Simulation summary

In2Ga3Al2As7 [R3m] by r2SCAN -> hole eff. mass (directional harmonic avg.) 0.170 m0
Sr2ZrTiO6 [C2/m] by PBEsol -> static relative permittivity 74.2
Sc2CuGa3 [P3m1] by LDA -> DOS near EF (about ±0.2 eV) 0.238 states/eV per atom
HfSn2GeO8 [Cmmm] by LDA -> computed bandgap energy 2.00 eV